{"compound": "In-Zn-O in the amorphous phase (In:Zn at. ratio 2:1)", "system": "O atom (bonded to 3 In and 1 Zn at 1.98 to 2.26 Å), pristine, quenched model 3", "method": "r2SCAN with semicore states", "remark": "such values missed their lab check; a learned potential made the glass", "quadrupole coupling C_Q of ¹⁷O [MHz]": 1.68}
{"compound": "amorphous Ga-Zn oxide (Ga:Zn = 5:1)", "system": "O atom (bonded to 2 Ga and 1 Zn; to 3 Ga without the defect; 3.43 Å from the defect) at interstitial H (charge -1; as a hydroxyl; nearest metals Ga at 2.4 Å, Zn at 2.5 Å, Zn at 2.5 Å, Ga at 2.6 Å and Ga at 2.7 Å)", "method": "DFT (r2SCAN)", "remark": "such values missed their lab check; a learned potential made the glass; metals trap two of the electrons; includes a lasting rearrangement of the glass; the sign means little, as η is near 1", "quadrupole coupling C_Q of ¹⁷O [MHz]": 2.85, "field-gradient asymmetry η": 0.99}
{"compound": "non-crystalline In–Ga–Zn oxide with [In]:[Ga]:[Zn] = 10:1:1", "system": "O atom (bonded to 2 In, 1 Ga and 1 Zn; 3.17 Å from the defect) at interstitial H (charge +1; as a hydroxyl; nearest metals Zn at 2.5 Å, In at 2.8 Å, In at 2.9 Å, In at 3.0 Å and In at 3.0 Å)", "method": "LAK on r2SCAN geometries", "remark": "such values missed their lab check; a learned potential made the glass; the structure isn't a minimum in HSE06; includes a lasting rearrangement of the glass", "quadrupole coupling C_Q of ¹⁷O [MHz]": 2.59}
{"compound": "amorphous In-Ga-Zn oxide (In:Ga:Zn = 1:2:1)", "system": "O atom (bonded to 2 Ga and 1 Zn; 3.28 Å from the defect) at an O vacancy with one H 3.3 Å away (charge -1; as H on metal; the missing O was bonded to 2 Ga and 1 Zn; the metals nearest to the vacant site are In at 1.5 Å, Ga at 1.8 Å, Zn at 2.1 Å, In at 3.2 Å and Ga at 3.3 Å)", "method": "LAK on r2SCAN geometries", "remark": "such values missed their lab check; a learned potential made the glass; metals trap two of the electrons, and in HSE06 such forms are almost never as stable as charge +1", "quadrupole coupling C_Q of ¹⁷O [MHz]": 5.25}